Calculated properties

| Formula | System | Method | Remark | Result |
|---|---|---|---|---|
| isolated V⁰–Ga⁰ atom pair | lowest-energy electronic solution found, classical scattering integral over the repulsive part of the pair potential, energy as ECM | scalar-relativistic LDA | not checked against measurements | MTCS at 100 eV 3.53 Å²; MTCS at 300 eV 2.13 Å²; MTCS at 1000 eV 1.09 Å²; MTCS at 3000 eV 0.563 Å² |
| isolated O⁰–Lu⁰ atom pair | lowest-energy electronic solution found, classical scattering integral over the repulsive part of the pair potential, energy as ECM | scalar-relativistic CCSD(T) | not checked against measurements | MTCS at 100 eV 2.67 Å²; MTCS at 300 eV 1.69 Å²; MTCS at 1000 eV 0.892 Å²; MTCS at 3000 eV 0.434 Å² |
| isolated Cl⁰–Xe⁰ atom pair | lowest-energy electronic solution found, classical scattering integral over the repulsive part of the pair potential, energy as ECM | scalar-relativistic CCSD(T) | not checked against measurements | MTCS at 100 eV 4.91 Å²; MTCS at 300 eV 2.90 Å²; MTCS at 1000 eV 1.42 Å² |
| an isolated pair of neutral F and I atoms | lowest electronic state found, classical scattering by the repulsive part of the potential, by centre-of-mass energy | scalar-relativistic r2SCAN | not checked against measurements | MTCS at 100 eV 3.24 Å²; MTCS at 300 eV 2.00 Å²; MTCS at 1000 eV 0.979 Å²; MTCS at 3000 eV 0.455 Å² |
| isolated Ca⁰–In⁰ atom pair | lowest-energy electronic solution found, classical scattering integral over the repulsive part of the pair potential, energy as ECM | scalar-relativistic PBE0 | not checked against measurements | MTCS at 100 eV 4.56 Å²; MTCS at 300 eV 2.67 Å²; MTCS at 1000 eV 1.40 Å²; MTCS at 3000 eV 0.700 Å² |
| isolated Rh⁰–Pd⁰ atom pair | lowest-energy electronic solution found, classical scattering integral over the repulsive part of the pair potential, energy as ECM | scalar-relativistic CCSD(T) | not checked against measurements; less sure, as one determinant describes the pair poorly | MTCS at 100 eV 4.75 Å²; MTCS at 300 eV 3.10 Å²; MTCS at 1000 eV 1.82 Å²; MTCS at 3000 eV 1.01 Å² |
| isolated Na⁰–Pd⁰ atom pair | lowest-energy electronic solution found, classical scattering integral over the repulsive part of the pair potential, energy as ECM | scalar-relativistic ωB97M-V | not checked against measurements | MTCS at 100 eV 3.42 Å²; MTCS at 300 eV 2.02 Å²; MTCS at 1000 eV 1.00 Å²; MTCS at 3000 eV 0.474 Å² |
| isolated Cl⁰–Tl⁰ atom pair | lowest-energy electronic solution found, classical scattering integral over the repulsive part of the pair potential, energy as ECM | scalar-relativistic MP2 | not checked against measurements | MTCS at 100 eV 4.50 Å²; MTCS at 300 eV 2.77 Å²; MTCS at 1000 eV 1.51 Å² |
| isolated Li⁰–Cu⁰ atom pair | lowest-energy electronic solution found, classical scattering integral over the repulsive part of the pair potential, energy as ECM | scalar-relativistic PBE0 | not checked against measurements | MTCS at 100 eV 1.48 Å²; MTCS at 300 eV 0.755 Å²; MTCS at 1000 eV 0.307 Å²; MTCS at 3000 eV 0.119 Å² |
| isolated Rh⁰–Lu⁰ atom pair | lowest-energy electronic solution found, classical scattering integral over the repulsive part of the pair potential, energy as ECM | scalar-relativistic CCSD(T) | not checked against measurements; less sure, as one determinant describes the pair poorly | MTCS at 100 eV 4.64 Å²; MTCS at 300 eV 3.15 Å² |
| isolated B⁰–Pd⁰ atom pair | lowest-energy electronic solution found, classical scattering integral over the repulsive part of the pair potential, energy as ECM | scalar-relativistic r2SCAN | not checked against measurements | MTCS at 100 eV 2.27 Å²; MTCS at 300 eV 1.37 Å²; MTCS at 1000 eV 0.631 Å²; MTCS at 3000 eV 0.273 Å² |
| isolated I⁰–Au⁰ atom pair | lowest-energy electronic solution found, classical scattering integral over the repulsive part of the pair potential, energy as ECM | scalar-relativistic Hartree-Fock | not checked against measurements | MTCS at 100 eV 5.86 Å²; MTCS at 300 eV 3.92 Å²; MTCS at 1000 eV 2.29 Å²; MTCS at 3000 eV 1.28 Å² |
| isolated H⁰–He⁰ atom pair | lowest-energy electronic solution found, classical scattering integral over the repulsive part of the pair potential, energy as ECM | scalar-relativistic MP2 | not checked against measurements | MTCS at 100 eV 0.119 Å²; MTCS at 300 eV 0.0329 Å² |
| isolated Rb⁰–La⁰ atom pair | lowest-energy electronic solution found, classical scattering integral over the repulsive part of the pair potential, energy as ECM | scalar-relativistic CCSD(T) | not checked against measurements; a point of its curve is missing | MTCS at 1000 eV 1.89 Å²; MTCS at 3000 eV 0.996 Å² |
| an isolated pair of neutral Li and Zr atoms | lowest electronic state found, classical scattering by the repulsive part of the potential, by centre-of-mass energy | scalar-relativistic LDA | not checked against measurements | MTCS at 100 eV 2.01 Å²; MTCS at 300 eV 1.02 Å²; MTCS at 1000 eV 0.432 Å²; MTCS at 3000 eV 0.159 Å² |
| isolated He⁰–Cl⁰ atom pair | lowest-energy electronic solution found, classical scattering integral over the repulsive part of the pair potential, energy as ECM | scalar-relativistic CCSD(T) | not checked against measurements | MTCS at 100 eV 1.12 Å²; MTCS at 300 eV 0.536 Å²; MTCS at 1000 eV 0.178 Å²; MTCS at 3000 eV 0.0514 Å² |
| an isolated pair of neutral Y and Ir atoms | lowest electronic state found, classical scattering by the repulsive part of the potential, by centre-of-mass energy | scalar-relativistic LDA | not checked against measurements | MTCS at 100 eV 4.75 Å²; MTCS at 300 eV 3.24 Å²; MTCS at 1000 eV 1.92 Å²; MTCS at 3000 eV 1.07 Å² |
| an isolated pair of neutral Si and Pb atoms | lowest electronic state found, classical scattering by the repulsive part of the potential, by centre-of-mass energy | scalar-relativistic MP2 | not checked against measurements | MTCS at 100 eV 4.22 Å²; MTCS at 300 eV 2.62 Å² |
| isolated K⁰–Zr⁰ atom pair | lowest-energy electronic solution found, classical scattering integral over the repulsive part of the pair potential, energy as ECM | scalar-relativistic r2SCAN | not checked against measurements | MTCS at 100 eV 4.28 Å²; MTCS at 300 eV 2.52 Å²; MTCS at 1000 eV 1.27 Å²; MTCS at 3000 eV 0.606 Å² |
| isolated Rb⁰–Ba⁰ atom pair | lowest-energy electronic solution found, classical scattering integral over the repulsive part of the pair potential, energy as ECM | scalar-relativistic MP2 | not checked against measurements | MTCS at 100 eV 6.17 Å²; MTCS at 300 eV 3.65 Å²; MTCS at 1000 eV 1.90 Å² |
| an isolated pair of neutral H and Ru atoms | lowest electronic state found, classical scattering by the repulsive part of the potential, by centre-of-mass energy | scalar-relativistic MP2 | not checked against measurements | MTCS at 100 eV 1.04 Å²; MTCS at 300 eV 0.512 Å²; MTCS at 1000 eV 0.179 Å²; MTCS at 3000 eV 0.0566 Å² |
| isolated N⁰–Mg⁰ atom pair | lowest-energy electronic solution found, classical scattering integral over the repulsive part of the pair potential, energy as ECM | scalar-relativistic Hartree-Fock | not checked against measurements | MTCS at 100 eV 1.78 Å²; MTCS at 300 eV 0.886 Å²; MTCS at 1000 eV 0.374 Å²; MTCS at 3000 eV 0.135 Å² |
| an isolated pair of neutral Cl and V atoms | lowest electronic state found, classical scattering by the repulsive part of the potential, by centre-of-mass energy | scalar-relativistic LDA | not checked against measurements | MTCS at 100 eV 3.12 Å²; MTCS at 300 eV 1.87 Å²; MTCS at 1000 eV 0.912 Å²; MTCS at 3000 eV 0.412 Å² |
| isolated Zr⁰–Cd⁰ atom pair | lowest-energy electronic solution found, classical scattering integral over the repulsive part of the pair potential, energy as ECM | scalar-relativistic r2SCAN | not checked against measurements | MTCS at 100 eV 5.06 Å²; MTCS at 300 eV 3.18 Å²; MTCS at 1000 eV 1.81 Å²; MTCS at 3000 eV 0.969 Å² |
| isolated S⁰–Ba⁰ atom pair | lowest-energy electronic solution found, classical scattering integral over the repulsive part of the pair potential, energy as ECM | scalar-relativistic Hartree-Fock | not checked against measurements | MTCS at 100 eV 4.91 Å²; MTCS at 300 eV 2.88 Å²; MTCS at 1000 eV 1.39 Å²; MTCS at 3000 eV 0.661 Å² |
| an isolated pair of neutral Cd and Cs atoms | lowest electronic state found, classical scattering by the repulsive part of the potential, by centre-of-mass energy | scalar-relativistic r2SCAN | not checked against measurements | MTCS at 100 eV 5.71 Å²; MTCS at 300 eV 3.65 Å²; MTCS at 1000 eV 2.08 Å²; MTCS at 3000 eV 1.12 Å² |
| isolated Cr⁰–In⁰ atom pair | lowest-energy electronic solution found, classical scattering integral over the repulsive part of the pair potential, energy as ECM | scalar-relativistic CCSD(T) | not checked against measurements; less sure, as one determinant describes the pair poorly | MTCS at 100 eV 4.50 Å²; MTCS at 300 eV 2.69 Å²; MTCS at 1000 eV 1.42 Å²; MTCS at 3000 eV 0.751 Å² |
| isolated Ga⁰–Cd⁰ atom pair | lowest-energy electronic solution found, classical scattering integral over the repulsive part of the pair potential, energy as ECM | scalar-relativistic ωB97M-V | not checked against measurements | MTCS at 100 eV 4.47 Å²; MTCS at 300 eV 2.87 Å²; MTCS at 1000 eV 1.55 Å²; MTCS at 3000 eV 0.822 Å² |
| an isolated pair of neutral W and Ir atoms | lowest electronic state found, classical scattering by the repulsive part of the potential, by centre-of-mass energy | scalar-relativistic PBE0 | not checked against measurements | MTCS at 100 eV 5.11 Å²; MTCS at 300 eV 3.54 Å²; MTCS at 1000 eV 2.17 Å²; MTCS at 3000 eV 1.29 Å² |
| isolated O⁰–F⁰ atom pair | lowest-energy electronic solution found, classical scattering integral over the repulsive part of the pair potential, energy as ECM | scalar-relativistic MP2 | not checked against measurements; the basis may hold a barely bound electron too tightly | MTCS at 100 eV 1.32 Å²; MTCS at 300 eV 0.750 Å²; MTCS at 1000 eV 0.324 Å²; MTCS at 3000 eV 0.114 Å² |
| an isolated pair of neutral Au and Hg atoms | lowest electronic state found, classical scattering by the repulsive part of the potential, by centre-of-mass energy | scalar-relativistic CCSD(T) | not checked against measurements; less sure, as one determinant describes the pair poorly | MTCS at 300 eV 4.08 Å² |
| an isolated pair of neutral Li and Mn atoms | lowest electronic state found, classical scattering by the repulsive part of the potential, by centre-of-mass energy | scalar-relativistic LDA | not checked against measurements | MTCS at 100 eV 1.46 Å²; MTCS at 300 eV 0.728 Å²; MTCS at 1000 eV 0.296 Å²; MTCS at 3000 eV 0.111 Å² |